First-principles data

Task: estimate the r²SCAN with HSE06 band edges result for the point defect Fe<sub>i</sub> in normal spinel Al<sub>2</sub>MgO<sub>4</sub> (remark: a lower state may be missing).
Answer: zero phonon line (hole capture at charge +1) 4.77 eV, relaxation energy (hole capture at charge +1) 1.19 eV, mean phonon energy (hole capture at charge +1) 87 meV, lower bound on the Huang Rhys factor (hole capture at charge +1) 13.7, classical barrier to nonradiative capture (hole capture at charge +1) 2.69 eV and emission width at 300 K (hole capture at charge +1) 0.78 eV

Q: What does DD-RSH-CAM give for the point defect Ru<sub>Ti</sub> in rhombohedral TiBaO<sub>3</sub> (R3m, rhombohedral)?
A: The zero phonon line (electron capture at charge +1) is 2.71 eV, the relaxation energy (electron capture at charge +1) is 1.04 eV, the mean phonon energy (electron capture at charge +1) is 77 meV, the lower bound on the Huang Rhys factor (electron capture at charge +1) is 13.5, the classical barrier to nonradiative capture (electron capture at charge +1) is 0.67 eV and the emission peak if radiative (electron capture at charge +1) is 1.67 eV.

Q: What does DD-RSH-CAM give for the point defect Mn<sub>Al</sub> in indium aluminum phosphide InAl<sub>3</sub>P<sub>4</sub> (P-43m, cubic) (an ordered alloy) (remark: this method missed its lab check on levels)?
A: The zero phonon line (electron capture at charge 0) is 2.08 eV, the relaxation energy (electron capture at charge 0) is 0.14 eV, the mean phonon energy (electron capture at charge 0) is 33 meV, the lower bound on the Huang Rhys factor (electron capture at charge 0) is 4.3, the classical barrier to nonradiative capture (electron capture at charge 0) is 6.43 eV and the emission peak if radiative (electron capture at charge 0) is 1.93 eV.